| Compound | Space group | System | Theory | Remark | Result |
|---|---|---|---|---|---|
| δ-Ni2Si(100), Ni termination, with F in a subsurface interstitial site | - | b shortest, c longest (b < a < c), F layer of 5.7 nm⁻², 3 per cell, least tightly bound atom in the most stable site at depth ≤ 2.15 Å, with the others still on the surface | rev-vdW-DF2 | - | signed vertical distance of F above the clean slab's top atoms -1.73 Å; shortest d(F–Ni) 2.06 Å; shortest d(F–Si) 2.42 Å; distance from F to its nearest F neighbor in the adlayer 4.05 Å; Bader charge on F -0.75 e |
| hydroxylated anatase TiO2(001) slab with 4.7 terminally bound OH per nm² of surface | - | Ti atom (in C11H18OTi; bonded to O and 5 C, and to 2 O of the surface) of the adsorbed product of the step O-H* + O-Ti(C5Me5)(OMe)2* → (O)2Ti(C5Me5)(OMe)* + MeOH (earlier: Ti(C5Me5)(OMe)3 binds at O-H and loses OMe as MeOH), coverage 0.78 × 10¹⁴ cm⁻² | r2SCAN ΔSCF on r2SCAN+rVV10 geometries | not checked against measurements; the real surface's full reconstruction is left out; the product may have lower forms; less sure for a transition metal in a compound | core-level Ti 2p3/2 binding-energy shift (relative to Ti bonded to 3 O and 5 C in gaseous Ti(C5Me5)(OMe)3) 0.75 eV; initial-state part of the Ti 2p3/2 shift (relative to Ti bonded to 3 O and 5 C in gaseous Ti(C5Me5)(OMe)3) 1.82 eV; final-state (screening) part of the Ti 2p3/2 shift (relative to Ti bonded to 3 O and 5 C in gaseous Ti(C5Me5)(OMe)3) -1.07 eV |
| GaAlAs2:O (P-4m2, 6.25% of As sites, [O] = 1.4×10²¹ cm⁻³) | - | ordered alloy, periodic array of neutral dopants, at the undoped r2SCAN lattice, site symmetry mm2, no spin-orbit coupling | LAK on r2SCAN geometries | not checked against measurements; another form is close in energy, and other methods may prefer it | doping-induced valence band edge shift (aligned at the host cores) -0.150 eV; spectral weight retained by the valence band edge 80 %; VBM weight on O 1.9 %; minority-spin VBM minus majority-spin VBM 0.029 eV |
| GaAs | - | palladium at the gallium position, charge -1, spin 1, about C3v symmetry, nucleus: As with 4 Ga at 2.44 to 2.45 Å, 6.25 Å from the atom with the most spin, mean of 3 alike | hybrid DFT (HSE06) | the ground state is unsure; sensitive to the k-mesh; the isotropic part lacks core polarization; in a test radical the isotropic part was over 25% off the all-electron value | ⁷⁵As isotropic hfcc 9.67 MHz; axial hyperfine interaction parameter b for ⁷⁵As (where A∥ = a + 2b) 2.42 MHz |
| ZrSi2 | Cmcm | Ta solute, rich limits from the elemental reference phases or the onset of spontaneous vacancy formation, neglecting secondary compound phases | PBEsol on r2SCAN geometries | the same calculation in r2SCAN missed its lab check | equilibrium Ea for Zr-vacancy-assisted diffusion from the ground-state site, Zr-rich 9.39 eV; Q (V_Zr mechanism, equilibrium, Si-rich, from the most stable site) 6.56 eV |
| uncharged 180° domain wall in a CuInP2S6-type monolayer of CuAlP2S6 | - | started between two rows of mobile ions, two walls per 2 cells | DFT (PBEsol) | not checked against measurements; the wall may be at a saddle, and functionals differ widely | DW energy EDW (negative if the striped state is preferred) -14.39 meV/Å; maximum polar displacement between domain walls normalized to the single-domain value 1.06 |
| gaseous MgCpPh | - | name: (cyclopentadienyl)(phenyl)magnesium | ωB97X-D3(BJ) | - | Hirshfeld atomic charge of Mg 0.54 e; q_Hirshfeld(Cp) -0.20 e; Hirshfeld fragment charge, C6H5 -0.34 e |
| the reaction Ru(chd)(CO)3* → Ru(chd)(CO)2* + CO* on Ru(10-15) precovered with 5.9 NH per nm² | - | 1.69 nm² cell, chd: 1,3-cyclohexadiene | rev-vdW-DF2 | this method missed its lab check on clean surfaces' barriers; the layer rearranges into a higher form than its reference, and a lower one may exist; the search may have missed a lower arrangement of the layer; the clean surface was searched harder than the layer; it binds differently on the clean surface | transition-state energy relative to that on the clean surface, both referenced to the gas phase 1.47 eV |
| amorphous HfSiO4 | - | reaction Si-O + H2S → Si-SH + H-O of one molecule with one Si-O bond, at one 1.61 Å bond picked for a low transition state and for a low product, with the attacked Si bonded to 4 O, and the leaving O to 1 Si and 1 Hf at an angle of 137° to the bond, before the molecule comes | r2SCAN+rVV10 | a learned potential made the glass | Bader effective charge of the Si being attacked 3.24 e; partial charge (Bader) on the leaving O -1.46 e |
| substitutional Mg on the Co site at the coincidence-site-lattice interface between Si-terminated CoSi2(111) and bilayer graphene | - | one solute per 1.10 nm² of interface, 3:7 surface-cell match, rotation angle 10.9°, graphene under 0.1% and 0.1% in-plane strain | RPBE+D4 | the same calculation in r2SCAN missed its lab check; an idealized interface, with no sites tried inside the graphene; its dispersion energy is unsure; its electronic state is unsure | Rice-Wang strengthening energy per solute atom (negative if embrittling) with the solute on the graphene fracture surface 2.03 eV |
| the reaction COH* → CO* + H* on Si/Ti-terminated Ti5Si3(0001) | - | - | harmonic transition-state theory on rev-vdW-DF2 | this method missed its lab check on barriers; the program warned about an electronic state | base-10 logarithm of the forward reaction rate constant in s⁻¹ at 200 °C 11.7; base-10 logarithm of the forward reaction rate constant in s⁻¹ at 300 °C 12.0; base-10 logarithm of the forward reaction rate constant in s⁻¹ at 400 °C 12.2; base-10 logarithm of the per-site reverse rate constant in s⁻¹ at 300 °C and unit coverages -6.8 |
| InSb (F-43m) with Si replacing 6.25% of the Sb atoms (9.0×10²⁰ cm⁻³) | - | periodic doping, neutral charge state, lattice vectors held at pristine r2SCAN+rVV10 values, SOC off | DFT (r2SCAN) | not checked against measurements | doping-induced valence band edge shift (aligned at the host cores) 0.079 eV; spectral weight retained by the valence band edge 99 %; VBM weight on Si 3.0 %; doping-induced conduction band edge shift (aligned at the host cores) 0.082 eV; Bloch spectral weight of the CB edge 99 %; Si contribution to the conduction band minimum 2.5 % |
| amorphous mixed oxide of indium, gallium and zinc in the atomic proportions 1:1:2 | - | O atom (bonded to 2 In and 1 Ga; 2.50 Å from the defect) at interstitial H (charge +1; as a hydroxyl; nearest metals Zn at 2.4 Å, In at 2.6 Å, In at 2.7 Å, Zn at 2.9 Å and Zn at 3.0 Å) | DFT (r2SCAN) | not checked against measurements; a learned potential made the glass; without the cell's charged background, about 0.2 eV higher per unit of positive charge; with the core hole its sign may differ | initial-state chemical shift of the O 1s binding energy from its mean in the defect-free film 0.01 eV; ΔEB(O 1s, initial state) with respect to the same site in the defect-free cell 0.23 eV |
| amorphous hydrogenated silicon with 10 at.% hydrogen content (simulated as H12Si108) | - | reaction Si-Si + H2S → Si-SH + H-Si of one molecule with one Si-Si bond, scission of a representative 2.41 Å Si–Si bond, attacked end attached to 4 Si, leaving end to 4 Si at 90°, 107° and 118° relative to the scissile bond | PBE0-D3(BJ) on r2SCAN+rVV10 geometries | a learned potential made the glass | calculated supercell bandgap at the Γ point prior to insertion of the molecule 2.44 eV; calculated zone-center band gap of the supercell with the intact molecule next to the reaction site 2.45 eV; calculated zone-center band gap of the transition-state supercell 2.00 eV; calculated supercell band gap at Γ in the product state 2.45 eV |
| sapphire (Al2O3) | - | pair made of a hydrogen interstitial defect and carbon at the oxygen position, μ_tot(q = +1) = 0 μB, μ_tot(q = 0) = 1 μB | DD-r2SCAN | a lower electronic state was found; such values missed their lab check | Eem for electron capture at q = +1 (vertical, if radiative) 1.55 eV; vertical absorption energy for exciting an electron from the defect at charge 0 to the conduction band 8.75 eV; vertical emission energy for recombination of a valence band hole with the defect in charge state 0 1.40 eV; Franck-Condon photoionization energy for hole release from charge +1 8.60 eV |
| clean (10-10) surface of AlN | - | C atom (in C5H2F5O2; bonded to 3 F and C) of reacted hexafluoroacetylacetone (enol) (split into C5H2F5O2 (on Al and N) and F (on Al)), coverage 1.08 × 10¹⁴ cm⁻² | HSE06 ΔSCF on r2SCAN+rVV10 geometries | not checked against measurements; other products may be lower; less sure, as electrons probably drifted into a level that the hole pulls down | ΔEB(C 1s) relative to the free Hhfac molecule's C bonded to 3 F and C (non-H neighbours at 1.34, 1.34, 1.34 and 1.52 Å) -1.70 eV |